Simulation summary

| formula | space group | system | functional | modulus of rigidity [GPa] | E-modulus [GPa] |
|---|---|---|---|---|---|
| ZrNb3Mn4Si4 | P-62m | - | LDA | 117 | 299 |
| Ni4Mo11N16 | P3m1 | - | r²SCAN | 168 | 424 |
| SiB2O5 | P3121 | no spin | r2SCAN+rVV10 | 36.7 | 84.3 |
| Ca9Sn3O2 | P-3m1 | - | r²SCAN | 43 | 100 |
| NbO2F | Imma | - | r²SCAN | 81 | 211 |
| AgSbS2 (silver antimony disulfide) | P21/c | - | r²SCAN | 12 | 32 |
| K2NiC25N(PF6)F4 | P1 | - | r2SCAN+rVV10 | 54 | 132 |
| CrF5 (chromium(V) fluoride) | Pbcm | - | r2SCAN+U+rVV10 | 11 | 27 |
| Fe2GaVO6 | R3 | - | r2SCAN+U | 88 | 233 |
| Ti2FePd | Fm-3m | - | r²SCAN | 49 | 132 |
| YMgPd | P-62m | - | r²SCAN | 18 | 51 |
| Fe3GaN4 | I-42m | - | r²SCAN | 69 | 183 |